Compound; System; Theory; Remark; Result
otherwise H-terminated Si(001)-2×1; "band of the Ge-H stretch of GeH bonded to Cl and two Si (one mode per cell) at the reacting site before the step Cl* + H* → HCl(g) (with one atom from each of two neighbouring top atoms that aren't dimerised (GeH-Cl and GeH-H); each site atom also has an outer H), 2.4 nm² supercell"; r2SCAN+rVV10; -; "mean length of the bonds involved in the stretch 1.543 angstrom; bond-projected interatomic force constant in Cartesian coordinates 14.6 eV/Å²"
β-Si3N4(0001) with NH2 and NH coverages of 6.0 and 6.0 nm⁻²; "band of the antisymmetric C-H stretch of CH3 bonded to O (mixed with the symmetric C-H stretch of CH3 bonded to C; 2 modes per cell) at the reacting site after the step N-H* + Hf(MeCp)2Me(OMe) → N-Hf(MeCp)2(OMe)* + CH4, 1.5 nm² supercell"; DFT-PBEsol; the product may have lower forms; mean length of the bonds involved in the stretch 1.109 angstrom
OH-terminated α-cristobalite SiO2(101) with 4.9 single Si-OH groups per nm²; band of the O-H stretch of OH bonded to Hf (one mode per cell) at the reacting site after the step O-HfCl3* + H2O → O-HfCl2(OH)* + HCl (earlier: HfCl4 binds at O-H and loses Cl as HCl), 1.6 nm² supercell; rev-vdW-DF2; the product may have lower forms; mean length of the bonds involved in the stretch 0.973 angstrom
hydroxylated α-Al2O3(0001) with a bridging OH density of 15.3 nm⁻²; "band of the Mo-F stretch of F bonded to Mo (mixed with the bend of OH bonded to two Al; the higher in wavenumber of 2 such; one mode per cell) at the reacting site before the step O-H* + O-MoF5* → (O)2MoF4* + HF (earlier: MoF6 binds at O-H and loses F as HF), 1.4 nm² supercell"; rev-vdW-DF2; -; mean length of the bonds involved in the stretch 1.880 angstrom